Computed values

[r2SCAN+rVV10] orthorhombic Nb(O2)F5 (Imm2): theoretical minimum direct band gap = 2.85 eV